Simulation summary

Mo(CO)6 adsorbed on a full inhibitor layer of 2,2,6,6-tetramethyl-3,5-heptanedione (enol) (bound by Hthd → C11H19O2* + ½ H2; 1.7 per nm²), less one molecule per cell, on bare TiN(100) (1.78 nm² cell) was studied in transition-state theory on r2SCAN+rVV10 (remark: not checked against measurements; its electronic state is in doubt; with estimated vibrations), where its Arrhenius activation energy for molecular desorption (250 °C) equals 1.67 eV, its log10 of the prefactor of molecular desorption in s⁻¹ at 250 °C equals 18.9, its base-10 logarithm of the rate constant for desorption of the intact molecule in s⁻¹ at 150 °C equals -1.0, its base-10 logarithm of the rate constant for desorption of the intact molecule in s⁻¹ at 250 °C equals 2.8 and its base-10 logarithm of the rate constant for desorption of the intact molecule in s⁻¹ at 350 °C equals 5.4. Within transition-state theory on HSE06-D3(BJ)//r2SCAN+rVV10, the reaction F* + MoCl5 → Cl* + MoFCl4 at a full inhibitor layer of aniline (bound by aniline → aniline*; 0.9 per nm²) on amorphous Al2O3 with 7.2 F per nm² (1.11 nm² cell, gas at 10 Pa) (remark: not checked against measurements; from a constrained structure, not a true saddle; one patch of a glass that a learned potential made; the products lie above the transition state; the slab has a lower form; with estimated vibrations) is found to have an Arrhenius activation energy of the reaction from the adsorbed state at 400 °C of 0.74 eV, a log10 of the surface reaction rate constant relative to the adsorbed state, k in s⁻¹, T = 400 °C of 7.7 and a log10 of the probability of reaction per gas-surface collision at 400 °C of -3.1. Within transition-state theory on HSE06-D3(BJ)//r2SCAN+rVV10, bis(ethylcyclopentadienyl)ruthenium adsorbed on a full inhibitor layer of (dimethylamino)trimethylsilane (bound by SiMe3(NMe2) + H* → SiC3H9* + C2H7N; 2.8 per nm²), less one molecule per cell, on hydroxylated (0001) face of hexagonal wurtzite ZnO with OH in bridging positions at 5.6 groups per nm² (1.44 nm² cell) (remark: not checked against measurements; the polar slab has an unscreened field; with estimated vibrations) is found to have an Arrhenius activation energy for molecular desorption (250 °C) of 0.97 eV, a base-10 logarithm of the rate constant for desorption of the intact molecule in s⁻¹ at 150 °C of 6.7, a base-10 logarithm of the rate constant for desorption of the intact molecule in s⁻¹ at 250 °C of 8.9 and a base-10 logarithm of the rate constant for desorption of the intact molecule in s⁻¹ at 350 °C of 10.4. The reaction MoCl5 → MoCl4* + Cl* at a full inhibitor layer of butanal (bound by butanal → C4H7O* + ½ H2; 4.0 per nm²), less one molecule per cell, on bare W(110) (1.48 nm² cell, gas at 10 Pa) was studied in transition-state theory on rev-vdW-DF2//r2SCAN+rVV10 (remark: not checked against measurements; other bonds change too; the inhibitors move aside, over an unknown barrier; with estimated vibrations), where its Arrhenius activation energy of the reaction from the adsorbed state at 400 °C equals 0.85 eV, its log10 of the surface reaction rate constant relative to the adsorbed state, k in s⁻¹, T = 400 °C equals 6.9, its base-10 logarithm of the reverse rate coefficient in s⁻¹ at 400 °C equals 12.6 and its log10 of the forward turnover frequency in s⁻¹ at 400 °C, neglecting the reverse reaction equals 4.1. The reaction Ru(dmpd)* + H2 → RuH(dmpd)* + H* (with that H on an atom that held the fragment) on amorphous Si3N4 with 4.3 NH2 and 4.3 NH per nm², carrying the product of N-H* + Ru(dmpd)2 → N-Ru(dmpd)* + Hdmpd (1.16 nm² cell, gas at 10 Pa) was studied in transition-state theory on rev-vdW-DF2//r2SCAN+rVV10 (remark: not checked against measurements; its edge-sharing tetrahedra may be unusually reactive; one patch of a glass that a learned potential made; the precursor's own reaction is doubtful; the product can fall back, so it assumes a further step that takes 1 s; the slab has a lower form), where its log₁₀ of the net reaction rate per surface site (s⁻¹) at 150 °C, side reactions ignored equals -10.0, its log₁₀ of the net reaction rate per surface site (s⁻¹) at 250 °C, side reactions ignored equals -10.1, its log₁₀ of the net reaction rate per surface site (s⁻¹) at 350 °C, side reactions ignored equals -10.2 and its log₁₀ of the net reaction rate per surface site (s⁻¹) at 450 °C, side reactions ignored equals -10.3. MoCl5 adsorbed on a full inhibitor layer of (dimethylamino)trimethylsilane (bound by SiMe3(NMe2) + H* → SiC3H9* + C2H7N; 2.5 per nm²), less one molecule per cell, on hydroxylated α-cristobalite SiO2(101) (4.9 single silanols/nm²) (1.63 nm² cell) was studied in r2SCAN+rVV10, where its shortest distance from the molecule's Cl to the surface's H equals 2.26 Å, its vertical position of the precursor's Mo atom relative to the topmost non-hydrogen atom of the unperturbed layer, positive above equals 0.3 Å and its adsorbate net charge from Bader analysis equals 0.01 e. The reaction Hf(OiPr)4 → Hf(OiPr)3* + OiPr* (Hf(OiPr)4 = tetraisopropoxohafnium) on amorphous HfO2 with 6.7 OH per nm² (2.39 nm² cell) was studied in r2SCAN+rVV10 (remark: one patch of a glass that a learned potential made; other bonds change too), where its length of the new Hf-O bond in the product (shorter of two) equals 2.03 Å and its length of the new Hf-O bond in the product (longer of two) equals 2.05 Å. The reaction Hf(OiPr)4 → C12H27HfO4* + H* (by C-H scission; Hf(OiPr)4 = tetraisopropoxohafnium) at a full inhibitor layer of aniline (bound by aniline → C6H6N* + ½ H2; 5.4 per nm²), less one molecule per cell, on clean (111) facet of Cu (1.48 nm² cell, gas at 10 Pa) was studied in transition-state theory on rev-vdW-DF2//r2SCAN+rVV10 (remark: not checked against measurements; with estimated vibrations), where its log10 of the surface reaction rate constant relative to the adsorbed state, k in s⁻¹, T = 250 °C equals -4.4, its base-10 logarithm of the reverse rate coefficient in s⁻¹ at 250 °C equals 8.8 and its log10 of the probability of reaction per gas-surface collision at 250 °C equals -17.7. Within transition-state theory on optB88-vdW//r2SCAN+rVV10, MoO2Cl2 adsorbed on Ge(100)-(2×1), with one H on each dimer atom (1.28 nm² cell, gas at 10 Pa) (remark: not checked against measurements) is found to have a base-10 logarithm of the equilibrium fractional coverage of the intact adsorbate at 250 °C, without reactions of -8.2. The reaction [C5H6O2]H* + Ru(acac)2(CO)2 → [C5H6O2]Ru(acac)(CO)2* + Hacac (Ru(acac)2(CO)2 = bis(acetylacetonato)dicarbonylruthenium) at a full inhibitor layer of acetylacetone (enol) (bound by Hacac → C5H7O2* + ½ H2; 2.5 per nm²) on clean (0001) facet of Ru (1.57 nm² cell) was studied in r2SCAN+rVV10 (remark: an unconfirmed saddle), where its Bader net atomic charge of the reacting H at the saddle point equals 0.62 e and its Bader net atomic charge of the reacting Ru at the saddle point equals 1.36 e. Within transition-state theory on r2SCAN+rVV10, bis(ethylcyclopentadienyl)ruthenium adsorbed on a full inhibitor layer of butanethiol (bound by BuSH + OH* → C4H9S* + H2O; 5.8 per nm²), less one molecule per cell, on OH-terminated hexagonal La2O3(0001) at a coverage of 10.0 OH nm⁻² (1.20 nm² cell) (remark: not checked against measurements; the slab has a lower form; the surface has many forms, and lower ones may exist; with estimated vibrations) is found to have an Arrhenius activation energy for molecular desorption (250 °C) of 0.69 eV, a log10 of the prefactor of molecular desorption in s⁻¹ at 250 °C of 18.2, a base-10 logarithm of the rate constant for desorption of the intact molecule in s⁻¹ at 150 °C of 10.0, a base-10 logarithm of the rate constant for desorption of the intact molecule in s⁻¹ at 250 °C of 11.6 and a base-10 logarithm of the rate constant for desorption of the intact molecule in s⁻¹ at 350 °C of 12.7. Within optB88-vdW//r2SCAN+rVV10, the reaction MoCl5 → MoCl4* + Cl* at a full inhibitor layer of aniline (bound by aniline → C6H6N* + H*; 3.6 per nm²) on bare CoSi2(111), ending in a Si-Co-Si trilayer (1.10 nm² cell) (remark: not checked against measurements; an unconfirmed saddle) is found to have a transition-state level, with the zero of energy at the separated reactants of -0.59 eV and an increase in TS energy caused by the inhibitor, relative to the uninhibited surface, each at its best site of 1.70 eV. Within RPBE//r2SCAN+rVV10, the reaction Ru(EtCp)(NC4H4) → Ru(NC4H4)* + EtCp* (Ru(EtCp)(NC4H4) = (ethylcyclopentadienyl)(pyrrolyl)ruthenium) on bare cubic TaN(100), distorted (1.54 nm² cell) (remark: not checked against measurements; a structure isn't fully relaxed; its electronic state is in doubt; the ideal slab's distortion is peculiar to this cell) is found to have an energy of the adsorbed products relative to the separated reactants, with surface annealing of 0.24 eV. Within transition-state theory on optB88-vdW//r2SCAN+rVV10, dicarbonyl(methylcyclopentadienyl)(nitrosyl)molybdenum adsorbed on OH-terminated a-WO3 (4.1 OH/nm²) as a model for tungsten native oxide (1.46 nm² cell) (remark: not checked against measurements; one patch of a glass that a learned potential made) is found to have an Arrhenius activation energy for molecular desorption (250 °C) of 0.88 eV, a base-10 logarithm of the rate constant for desorption of the intact molecule in s⁻¹ at 150 °C of 7.4, a base-10 logarithm of the rate constant for desorption of the intact molecule in s⁻¹ at 250 °C of 9.5, a base-10 logarithm of the rate constant for desorption of the intact molecule in s⁻¹ at 350 °C of 10.8 and a base-10 logarithm of the rate constant for desorption of the intact molecule in s⁻¹ at 450 °C of 11.8. Within transition-state theory on ωB97M-V//r2SCAN+rVV10, H2 adsorbed on product state of O-H* + MoO2Br2 → O-MoO2Br* + HBr on hydroxylated monoclinic ZrO2(-111) (4.5 bridging OH nm⁻²) (1.33 nm² cell, gas at 10 Pa) (remark: not checked against measurements) is found to have a base-10 logarithm of the equilibrium fractional coverage of the intact adsorbate at 250 °C, without reactions of -7.7. Within optB88-vdW//r2SCAN+rVV10, the reaction Si-H* + SnCl4 → Si-SnCl3* + HCl on Si(100)-(2×1), with one H on each dimer atom (1.18 nm² cell) (remark: not checked against measurements) is found to have an energy of the adsorbed products relative to the separated reactants of -0.76 eV and a product desorption energy of 0.30 eV. The reaction [C6H6N]* + Si(OH)(OtBu)3 → OH* + [C6H6N]Si(OtBu)3* (Si(OH)(OtBu)3 = tris(tert-butoxy)(hydroxy)silane) at a full inhibitor layer of aniline (bound by aniline → C6H6N* + ½ H2; 2.6 per nm²), less one molecule per cell, on bare Mo(110) (1.54 nm² cell, gas at 10 Pa) was studied in transition-state theory on rev-vdW-DF2//r2SCAN+rVV10 (remark: not checked against measurements; with estimated vibrations), where its Arrhenius activation energy of the reaction from the adsorbed state at 250 °C equals 1.30 eV, its log10 of the surface reaction rate constant relative to the adsorbed state, k in s⁻¹, T = 250 °C equals -0.4, its base-10 logarithm of the reverse rate coefficient in s⁻¹ at 250 °C equals 1.2 and its log10 of the forward turnover frequency in s⁻¹ at 250 °C, neglecting the reverse reaction equals -5.1. The reaction O-H* + TiCl4 → O-TiCl3* + HCl at a full inhibitor layer of acetylacetone (enol) (bound by Hacac + OH* → C5H7O2* + H2O; 2.0 per nm²) on amorphous TiO2 with 4.1 OH per nm² (1.46 nm² cell, gas at 10 Pa) was studied in transition-state theory on optB88-vdW//r2SCAN+rVV10 (remark: not checked against measurements; from a constrained structure, not a true saddle; one patch of a glass that a learned potential made; the products lie above the transition state; with estimated vibrations), where its Arrhenius activation energy of the reaction from the adsorbed state at 250 °C equals 0.39 eV, its log10 of the surface reaction rate constant relative to the adsorbed state, k in s⁻¹, T = 250 °C equals 9.3 and its log10 of the probability of reaction per gas-surface collision at 250 °C equals 0.0. Within ωB97M-V//r2SCAN+rVV10, the reaction Ru(EtCp)* + H2 → RuH* + EtCpH on amorphous Ta2O5 with 4.7 OH per nm² after the reaction O-H* + Ru(EtCp)(dmpd) → O-Ru(EtCp)* + Hdmpd (1.27 nm² cell) (remark: not checked against measurements; a bond of the adsorbed molecule is much longer than in the gas; from a constrained structure, not a true saddle; one patch of a glass that a learned potential made; the precursor's own reaction is doubtful; the slab has a lower form) is found to have an activation energy E_a referenced to the adsorbed state of 0.90 eV. MoO2Cl2 adsorbed on (0001) surface of cobalt with all fcc hollow sites occupied by hydrogen atoms (0.84 nm² cell, gas at 10 Pa) was studied in transition-state theory on r2SCAN+rVV10 (remark: not checked against measurements; another reaction may be faster), where its base-10 logarithm of the equilibrium fractional coverage of the intact adsorbate at 250 °C, without reactions equals -8.6. The reaction Mo(MeCp)(CO)(NO)* + H2 → MoH(CO)(NO)* + MeCpH on amorphous MoO3 with 4.1 OH per nm² (a model of molybdenum's native oxide), carrying the product of Mo(MeCp)(CO)2(NO) → Mo(MeCp)(CO)(NO)* + CO (1.46 nm² cell) was studied in r2SCAN+rVV10 (remark: not checked against measurements; its electronic state is in doubt; one patch of a glass that a learned potential made; the precursor's own reaction is doubtful), where its overall reaction energy, separated reactants to separated products equals 1.68 eV and its product desorption energy equals 1.19 eV.